Simulation summary

ωB97M-V//PBE0-D3(BJ) run on the gas-phase reaction InH2(NH2) → InH + NH3 (remark: not checked against measurements) finished: Δ‡H at 298 K (one step) = 219.1 kJ/mol, single-step barrier height in Gibbs free energy at 298 K and 1 bar = 218 kJ/mol, single-step barrier height in Gibbs free energy at 500 K and 1 bar = 218 kJ/mol, single-step barrier height in Gibbs free energy at 700 K and 1 bar = 218 kJ/mol
r²SCAN+rVV10 run on carbon-doped oxide (SiCOH) with one CH3 for every three Si (amorphous Si30C10O55H30 model), reaction Si-O + HF → Si-F + H-O of one molecule with one Si-O bond, state: reactant complex, site: one bond picked for low E_TS, r = 1.64 Å, attacked Si coordination: 3 O + 1 C, leaving O coordination: 2 Si at 124° to the bond (remark: the glass is a bond-switching model) finished: atoms-in-molecules (AIM) charge on the Si undergoing attack = 3.14 e, q_Bader(leaving O) = -1.62 e, partial charge (Bader) on the molecule's F = -0.80 e, partial charge (Bader) on the transferred H = 0.75 e
r²SCAN run on paratellurite (TeO2), Ru_i defect (remark: this charge state isn't settled) finished: nearest-neighbour distance d_NN of Ru (neighbour: O), charge +5 = 1.78 Å, nearest-neighbour distance d_NN of Ru (neighbour: O), charge +4 = 1.93 Å, nearest-neighbour distance d_NN of Ru (neighbour: O), charge +3 = 1.96 Å, nearest-neighbour distance d_NN of Ru (neighbour: O), charge +2 = 2.01 Å, nearest-neighbour distance d_NN of Ru (neighbour: O), charge +1 = 2.05 Å, nearest-neighbour distance d_NN of Ru (neighbour: O), charge 0 = 2.08 Å
r²SCAN run on amorphous 1:3:2 indium-gallium-zinc oxide, In atom (neighbours O at 2.11, 2.15, 2.15, 2.19 and 2.25 Å; H at 2.17 Å; nearest metal Ga at 2.99 Å; 2.17 Å from the defect) at interstitial H (charge 0; as H on metal; nearest metals Zn at 1.9 Å, In at 2.2 Å, Ga at 2.2 Å, Ga at 3.1 Å and Ga at 3.3 Å) (remark: a learned potential made the glass; the structure isn't a minimum in HSE06; this form is never the stable one in HSE06) finished: s-projected atomic spin population (PAW sphere) = -0.008 electrons, p-orbital spin population in the atom's PAW sphere = -0.006 electrons, local d spin magnetization in the PAW sphere = 0.004 electrons
LDA on r²SCAN+rVV10 geometries run on unsupported 8-cation-layer ZrO2 (112) slab cleaved from the tetragonal P42/nmc phase, hkl for a 3.6 × 3.6 × 5.2 Å cell, surface substitution of 1 × (2 N for 3 O) per 37 Å² cell per side (remark: not checked against measurements; it may have no barrier to the lower form; only metastable) finished: surface energy σ (mean of both faces, relative to the crystal and free NH3 and H2O at 0 K) = 3.67 J/m², energy measured from bulk monoclinic (P21/c) and reservoirs of free NH3 and H2O at 0 K = 1113.7 meV per cation, net energy cost per swap of 3 O in the bare film for 2 N, supplied by NH3 with loss of H2O (negative if downhill) = 4.323 eV, absolute electrostatic potential energy difference between the vacuum regions on either side of the slab = 0.14 eV
r²SCAN ΔSCF on r²SCAN+rVV10 geometries run on adsorbate-free Rh(111), Si atom (in Cl3Si; bonded to 3 Cl, and to Rh of the surface) of reacted SiCl4 (split into Cl3Si (on Rh) and Cl (on Rh)), coverage 1.01 × 10¹⁴ cm⁻² (remark: not checked against measurements; other products may be lower) finished: E_B(Si 2p3/2) + Φ(adsorbate-free surface) − E_B(Si 2p3/2 of Si bonded to 4 Cl in gas-phase SiCl4) = -3.62 eV, initial-state Si 2p3/2 binding energy shift (vs. Si bound to 4 Cl in gaseous SiCl4, work function of the adsorbate-free surface added) = -0.80 eV, relaxation contribution to the Si 2p3/2 chemical shift relative to Si bonded to 4 Cl in the free SiCl4 molecule, after addition of the adsorbate-free substrate's work function = -2.82 eV
RPBE run on isolated Ir adatom at an Cu-alloyed B-type step edge on Ir(111) (Cu in alternate edge sites) (remark: the same calculation in r2SCAN+rVV10 missed its lab check on barriers; the adatom is metastable, as it's lower once it enters or rearranges the surface; the added element's arrangement is assumed) finished: upper-terrace surface diffusion activation energy, hop mechanism = 0.439 eV, ledge diffusion barrier, hopping at the foot of the step = 0.618 eV, downhill hopping barrier across the step, from the upper edge = 1.236 eV, Ehrlich–Schwoebel barrier for hopping (step-descent saddle energy minus terrace saddle energy) = 0.483 eV, activation energy for step descent via the exchange mechanism, starting at the upper edge = 0.513 eV, E_ES (exchange), descent saddle relative to terrace saddle = -0.240 eV
r²SCAN+rVV10 run on m-HfO2 (100) slab in vacuum (P21/c, 6 cation layers), each surface carrying 1 added H2O per 27 Å² (remark: not checked against measurements) finished: effective coordination number (ECoN) of cation layer 1, counted from the surface (average of the two surfaces) = 6.0, effective coordination number (ECoN) of cation layer 2, counted from the surface (average of the two surfaces) = 6.7, effective coordination number (ECoN) of cation layer 3, counted from the surface (average of the two surfaces) = 6.8
HSE06 on r²SCAN geometries run on amorphous Ga2O3, H atom (neighbours Ga at 1.52 Å (which has 4 O); nearest O at 2.39 and 2.40 Å) at interstitial H (charge -1; as H on metal; nearest metals Ga at 1.5 Å, Ga at 2.9 Å, Ga at 2.9 Å, Ga at 3.0 Å and Ga at 3.3 Å) (remark: such values missed their lab check, which had only other elements; a learned potential made the glass; usually not the lowest form at this charge) finished: C_Q (e²qQ/h) of ²H = 0.083 MHz, quadrupolar asymmetry = 0.04
RPBE//rev-vdW-DF2 run on the reaction Si2H6* → 2 SiH3* on Mo(110) precovered with 2.9 (CH3)3CN per nm², 1.75 nm² cell (remark: it may split as it lands; the path may rise further; only an estimate, as no saddle converged; the reactant is unbound in this method, so this means little) finished: activation energy from the adsorbed reactant = 0.82 eV
r²SCAN run on amorphous In-Ga-Zn oxide (In:Ga:Zn = 1:1:4), Ga atom (bonded to 4 O; 3.19 Å from the defect) at an O vacancy (charge +2; the missing O was bonded to 1 Ga and 3 Zn; nearest metals Zn at 1.8 Å, Zn at 2.3 Å, Zn at 2.3 Å, Ga at 2.3 Å and Ga at 3.2 Å) (remark: such values missed their lab check; a learned potential made the glass; includes a lasting rearrangement of the glass) finished: ⁷¹Ga quadrupole coupling C_Q (eQV_zz/h) = 12.1 MHz, quadrupolar asymmetry = 0.42
transition-state theory on rev-vdW-DF2//r²SCAN+rVV10 run on amorphous SiO2 with 4.1 OH per nm², reaction Ru(C6H6)(chd) → Ru(C6H6)* + chd (Ru(C6H6)(chd) = (benzene)(1,3-cyclohexadiene)ruthenium) at a full inhibitor layer of acetic acid (bound by AcOH + OH* → C2H3O2* + H2O; 3.4 per nm²), less one molecule per cell,, 1.45 nm² cell, gas at 10 Pa (remark: not checked against measurements; from a constrained structure, not a true saddle; one patch of a glass that a learned potential made; the constraint may raise the top; the slab has a lower form; the true top may be higher; with estimated vibrations) finished: log10 of the rate constant from the adsorbed state in s⁻¹ at 250 °C = -16.8
r²SCAN run on amorphous InGaZnO4 of low density (5.53 g/cm³), In atom (bonded to 4 O; 3.29 Å from the defect) at an O vacancy holding one H (charge -1; as H on metal; the missing O was bonded to 1 In, 1 Ga and 2 Zn; nearest metals Ga at 1.9 Å, Zn at 2.0 Å, In at 2.2 Å, Zn at 2.7 Å and Ga at 3.5 Å) (remark: not checked against measurements; a learned potential made the glass; it may ionize in a larger cell; metals trap two of the electrons, and in HSE06 such forms are almost never as stable as charge +1; without the cell's charged background, about 0.2 eV higher per unit of positive charge; with the core hole its sign may differ) finished: In 1s binding energy shift in the initial-state approximation, relative to the In mean in the pristine film = 0.08 eV, defect-induced initial-state shift in the In 1s binding energy of the same atom = -0.06 eV
r²SCAN+rVV10 run on (Sc, Ta)-codoped t-ZrO2 (P42/nmc) with dopants on 12.5% and 12.5% of cation sites, respectively, unstressed, disorder represented by a single Zr24Sc4Ta4O64 quasirandom cell finished: volume per cation site = 33.34 Å³
GGA-PBEsol run on wurtzite AlN with Y on 16.7% of the cation sites, stress-free, one quasi-random Al40Y8N48 cell, single domain (remark: not checked against measurements) finished: C11 = 298 GPa, C12 = 136 GPa, C13 = 117 GPa, C33 = 265 GPa, C44 = 89 GPa
HSE run on molybdenite (MoS2) (P63/mmc), Pt_i defect (remark: this charge state isn't settled) finished: nearest-neighbour distance d_NN of Pt (neighbour: S), charge +1 = 2.19 Å
r²SCAN with semicore states run on amorphous 1:3:6 indium-gallium-zinc oxide, Zn atom (bonded to 5 O at 1.95 to 2.23 Å), quenched sample no. 2, free of defects (remark: such values missed their lab check; a learned potential made the glass) finished: ⁶⁷Zn NQCC (C_Q) = 15.5 MHz
r²SCAN ΔSCF on HSE06 geometries run on SiO2/Si(001) (model 2), Si atom (bonded to 1 F at 1.61 Å and 3 Si at 2.31 to 2.42 Å; bonded to the added F; 1.5 Å into the Si from the interface) at an O vacancy with added 2 F (charge 0; 0.4 Å into the amorphous SiO2 from the interface) in a stack (remark: atoms' shifts narrowly missed their lab check; one small model of the interface; the frozen core made Si's shifts 12% too large in test molecules) finished: binding-energy shift of the Si 2p photoemission line from its mean position in the defect-free Si interior = 1.13 eV
transition-state theory with Eckart tunneling on PBE0-D3(BJ)//ωB97X-D3(BJ) run on gas-phase reaction Hf(CH3O)3Cp + cyclo[NHSiH2NHSiH2] → Hf(cyclo[NSiH2NHSiH2])(CH3O)3 + CpH, second reactant: a molecular model of a silazane ring of two Si; surface modeled: silicon nitride (remark: not checked against measurements; a structure keeps a stray imaginary mode) finished: log10 of the high-pressure-limit rate constant (cm³ molecule⁻¹ s⁻¹) at 100 °C = -27.5, log10 of the high-pressure-limit rate constant (cm³ molecule⁻¹ s⁻¹) at 200 °C = -25.1, log10 of the high-pressure-limit rate constant (cm³ molecule⁻¹ s⁻¹) at 300 °C = -23.4, log10 of the high-pressure-limit rate constant (cm³ molecule⁻¹ s⁻¹) at 400 °C = -22.2
rev-vdW-DF2 run on reaction Ti(CH3)* → Ti* + CH3* on N/Ti-terminated TiN(100) (remark: this method puts whole depositions too far uphill) finished: ΔE_rxn (species adsorbed separately) = 0.93 eV
CCSD(T)//ωB97X-D3(BJ) run on gas-phase ion-pair formation e⁻ + InMeBr2 → InMeBr⁺ + Br⁻ + e⁻ (remark: not checked against measurements) finished: thermochemical threshold E_th(0 K) = 7.00 eV
LAK ΔSCF on r²SCAN geometries run on amorphous indium-zinc oxide (1:3 In:Zn), O atom (neighbours Zn at 1.87 Å (which has 3 O), Zn at 2.06 Å (5 O), In at 2.09 Å (5 O), Zn at 2.13 Å (5 O); 2.45 Å from the defect) at an O vacancy (charge +2; the missing O was bonded to 1 In and 3 Zn; nearest metals Zn at 2.0 Å, Zn at 2.3 Å, In at 2.6 Å, Zn at 2.7 Å and Zn at 3.3 Å) (remark: not checked against measurements; a learned potential made the glass; without the cell's charged background, about 0.2 eV higher per unit of positive charge) finished: O 1s BE shift vs. mean O BE of the defect-free film = 0.16 eV
DD-r²SCAN run on 4H-SiC (P63mc), Mn on Si's site, on the hexagonal site of Si, net spin 2 μB at charge +1 and 3 μB at charge 0 (remark: from an extrapolated curve; such barriers missed their lab check, and real ones can be far lower) finished: ΔE_b for electron capture, q = +1 (classical, from potential energy curves along the configuration coordinate) = 2.26 eV
LAK with a full core hole on r²SCAN geometries run on amorphous indium-gallium oxide (3:1 In:Ga), O atom (neighbours Ga at 1.88 Å (which has 4 O), Ga at 1.94 Å (5 O), In at 2.12 Å (5 O); 2.93 Å from the defect) at an O vacancy (charge 0; the missing O was bonded to 3 In and 1 Ga; nearest metals Ga at 1.6 Å, In at 1.9 Å, In at 2.4 Å, In at 2.5 Å and In at 3.7 Å) (remark: such values missed their lab check; a learned potential made the glass) finished: chemical shift of the O K absorption edge onset vs. the same atom with the defect absent = -0.35 eV, shift of the intensity-weighted mean energy of the O K-edge absorption vs. the same atom with the defect absent = -0.04 eV
r²SCAN-D4//ωB97X-D3(BJ) run on gaseous AlMe3, name: trimethylaluminium (TMA) (remark: this method's mean absolute error is over its lab check's limit) finished: VIE = 9.36 eV
CCSD(T)//PBE0-D3(BJ) run on the gas-phase reaction Ru(EtCp)2 + NH3 → Ru(EtCp)(NH2) + EtCpH (remark: not checked against measurements; the saddle lies below the separated products; the barrier from the reactants' complex may be much higher) finished: single-step enthalpy barrier at 298 K from separated reactants = 230.2 kJ/mol
LC-ωPBE-D3(BJ)/SMD//B3LYP-D4 run on Ge–Si bond oxidation in GeH2(SiH3)-SiH3 (SiGe cluster model) by aqueous H2O2, explicit solvation by 3 extra waters, 1 molar etchant, oxidation in more than one elementary step (remark: this method missed its lab check; ωB97M-V's barriers for Ge and SiGe are far above those from measured etch rates) finished: Gibbs energy of activation at 25 °C taken as the largest increase from the reactants or any preceding minimum = 148.8 kJ/mol, base-10 logarithm of the per-bond Eyring rate in s⁻¹ at 25 °C and an etchant concentration of 1 mol L⁻¹ = -13.3
LAK on r²SCAN geometries run on Ge-doped GaN (P63mc, 6.25% of N sites substituted, 2.7×10²¹ cm⁻³), periodic dopants in charge state q = 0, undoped lattice parameters from r2SCAN, w/o SOC (remark: not checked against measurements) finished: band velocity relative to the undoped band's (corrected for the array's band folding, valence band, at the level that one hole per dopant would reach) = 0.96, surviving spectral weight of the unfolded band (VB, at the energy for 1 hole/dopant) = 55 %, share of the band on Ge (valence band, at the level that one hole per dopant would reach) = 0.2 %, share of the band on the replaced atom before doping (valence band, at the level that one hole per dopant would reach) = 4.7 %
PBE0-D3(BJ) run on gaseous RuOF4 finished: permanent dipole moment = 2.13 D, highest occupied molecular orbital energy = -9.73 eV, calculated frontier orbital energy gap = 4.21 eV, zero-point correction = 35.1 kJ/mol, S⦵ at 298 K = 332 J/(mol K)
HSE run on an O vacancy in amorphous In-Ga-Zn oxide (In:Ga:Zn = 5:1:6), mean over 7 sites with 2 In + 2 Zn around the O site (remark: a learned potential made the glass; not checked against measurements; the RPA puts such levels lower in energy; leaves out sites that trap nothing; some of its traps are shallow in r2SCAN, and may ionise in a larger cell) finished: (0/2+) transition level below the conduction band = -0.21 eV, CTL (+2/0) depth from the CBM, including any downhill hop at each charge = -0.29 eV, +2/0 transition level below the conduction band, with both charges kept at one site = 0.02 eV
B2GP-PLYP-D3(BJ)//ωB97X-D3(BJ) run on Cl⁻ formation from gaseous YCl2(SH) by electron-induced ion-pair dissociation, leaving YCl(SH)⁺ (remark: not checked against measurements) finished: thermochemical threshold E_th(0 K) = 8.17 eV
r²SCAN+rVV10 run on dimer-reconstructed Si(100)-(2×1) surface with each dimer atom capped by one H, etch step (*Si)SiF3 + HF(g) + H2O(g) → *SiH + H2O(g) + SiF4(g) (HF breaking the last Si-Si back bond, with H2O as the proton's relay; once the site has reacted with 2 HF), in-plane supercell area: 1.18 nm2 finished: interatomic Si-F distance in the activated complex (bond made by the reaction) = 1.62 Å, interatomic O-H distance in the activated complex (bond made by the reaction) = 1.00 Å, interatomic Si-H distance in the activated complex (bond made by the reaction) = 3.47 Å, fluorine-hydrogen distance in the transition-state geometry, for the bond that breaks = 1.59 Å, oxygen-hydrogen distance in the transition-state geometry, for the bond that breaks = 1.03 Å, r‡(Si-Si), bond cleaved in the reaction = 2.98 Å